Computed values

Compound & Symmetry & Functional & Remark & Result \\
\hline
HgNiO3 & R-3, no. 148 & r2SCAN & - & magnetic moment 0.0 μ_B/atom \\
Zr8TaN9 & I4/mmm, no. 139 & r2SCAN & - & magnetic moment 0.0 μ_B/atom \\
TiRu2O6 & Pbcn, no. 60 & r2SCAN & - & theoretical density 6.15 g/cm³; energy above the convex hull of competing phases 73 meV per atom; cohesive energy 5.64 eV per atom \\
NaCu2Mg2CrV4O16 & C2/m, no. 12 & r2SCAN & the magnetic order is undecided & maximum local magnetic moment 2.39 μ_B; magnetization 0.04 T; lowest energy among non-FM spin configurations, referenced to FM -17 meV per magnetic atom \\